First-principles data

AsGa, Si_{As}-Si_{As}, q = -1, S = 1/2, approximately C_2v symmetry | HSE06 (remark: probably depends on the cell's size) | net spin on all the As atoms: 0.46 electrons | net spin on all the Ga atoms: 0.24 electrons | net spin on all the Si atoms: 0.29 electrons